Simulation summary

HSE06-D3(BJ)//r²SCAN+rVV10 gives the etch reaction HfF4(s) + Hacac(g) → HfF3(acac)(g) + HF(g) of HfF<sub>4</sub> in its bulk form (C2/c) (remark: only r2SCAN+rVV10 has a lab check's verdict) an overall reaction energy per atom removed of 2.09 eV.

HSE06 on r²SCAN geometries predicts that an In atom (neighbours O at 2.12, 2.13, 2.14, 2.15, 2.27 and 2.32 Å; nearest metal Ga at 3.18 Å; 4.86 Å from the defect) at an O vacancy (charge +1; the missing O was bonded to 2 In and 1 Zn; nearest metals Zn at 1.9 Å, In at 2.0 Å, In at 2.0 Å, Ga at 3.3 Å and Zn at 3.6 Å) in amorphous InGaZnO<sub>4</sub> cooled from the melt at 3 K/ps (remark: a learned potential made the glass; this form is never the stable one in HSE06) has an integrated s spin density within the atom's PAW sphere of 0.005 electrons, an α minus β p-electron population in the atom's PAW sphere of 0.004 electrons and a n<sub>d</sub>↑ − n<sub>d</sub>↓ in the atom's PAW sphere of 0.002 electrons.

r2SCAN gives an O-site vacancy near the SiO<sub>2</sub> (nitrided)/SiC (4H, polar faces) interface (0.4 Å into the amorphous SiO2 from interface 1, the Si face, (0001), of 4H-SiC against nitrided SiO2, total charge 0, reaction: Si-Si + H2 → Si-H + H-Si) (remark: one path at one site in one model; may include a change elsewhere in the stack; only H's modes are counted; not checked against measurements) a ZPE correction to the forward barrier (H) of 0.039 eV, a zero-point energy contribution to the forward reaction barrier for deuterium of 0.027 eV, a ΔZPE‡_rev (H) of -0.103 eV, a zero-point contribution to the barrier of the back reaction with deuterium of -0.073 eV, a zero-point energy of the products minus that of the reactants, with hydrogen of 0.141 eV and a ZPE correction to the reaction energy (D) of 0.100 eV.

ωB97M-V/SMD//B3LYP-D4 with no outer waters predicts that aqueous [Mn(NH3)2(H2O)4]³⁺ (octahedral, quintet) has a highest occupied molecular orbital (HOMO) energy of -11.326 eV, a LUMO energy (may be a diffuse state) of -2.297 eV, a solvation energy from a continuum solvent model of -1919.1 kJ/mol and an electric dipole moment μ (centre-of-mass origin) of 2.90 D.

ωB97M-V//r²SCAN+rVV10 gives the etch step (*O)2(*S)SiF + HF(g) + H2O(g) → (*O)(*S)SiF2 + *OH + H2O(g) (HF breaking the Si-O back bond, with H2O as the proton's relay; S in place of one of the site's O neighbours) on α-cristobalite SiO2(101) with 4.9 single silanols per nm² (1.63 nm² cell) (remark: not checked against measurements; a better way to the gas may need less) a ΔE<sub>des</sub> of the gaseous product of 0.39 eV.

PBEsol ΔSCF on r²SCAN+rVV10 geometries gives a Cl atom (bonded to H, and to Rh of the surface) of intact adsorbed HCl on Rh(111) (clean surface) (coverage 1.01 per nm²) (remark: at best metastable, as a reacted form is lower) a Cl 2p3/2 core-level binding energy relative to E<sub>F</sub> (calibrated against one experimental peak) of 200.23 eV.

DD-PBE0 on HSE06 geometries predicts that the Ti<sub>Zr</sub> defect in m-ZrO<sub>2</sub> (charge -2, spin 1, about C1 symmetry, nucleus: O with 2 Zr at 1.98 to 2.06 Å and 1 Ti at 2.15 Å, 2.15 Å from the atom with the most spin) has an isotropic hyperfine parameter a for ¹⁷O of 3.21 MHz, an electron–nuclear dipolar coupling constant T for ¹⁷O (A∥ = A<sub>iso</sub> + 2T) of 0.32 MHz, an e²qQ/h for ¹⁷O of -0.56 MHz and an atomic spin population (Voronoi partitioning) of 0.039 electrons.

r2SCAN gives a nearest-neighbor P<sub>Ge</sub>–Ga<sub>Ge</sub> pair in diamond-cubic Ge (at the measured lattice, charge 0, C3v symmetry, atom: the defect's P, with 3 Ge and 1 Ga as neighbours) a highest single-atom vibrational wavenumber with all other atoms frozen of 310 cm^-1, a single-atom vibrational frequency along the axis of intermediate stiffness with all other atoms frozen of 310 cm^-1 and a single-atom vibrational frequency in the softest direction with all other atoms frozen of 309 cm^-1.